Simulation summary

## bare Ru(0001) versus amorphous Si2N2O with 1.7 NH2, 3.4 OH and 3.4 NH per nm², initial uptake of bis(ethylcyclopentadienyl)ruthenium with no inhibitor, precursor at 10 Pa
transition-state theory on optB88-vdW//r²SCAN+rVV10 (no better than guessing on published processes) results
remark: r2SCAN+rVV10 missed its lab check on sticking probabilities; first steps on ideal surfaces, not a film's selectivity; one patch of a glass that a learned potential made; the slab has a lower form; this approach missed its lab check on selectivity; uptake on Ru(0001) may be too high; uptake on Si2N2O may be too high
log10(R_Ru(0001)/R_Si2N2O) for uptake at 150 °C: 20.8
log10(R_Ru(0001)/R_Si2N2O) for uptake at 250 °C: 16.7
log10(R_Ru(0001)/R_Si2N2O) for uptake at 350 °C: 14.0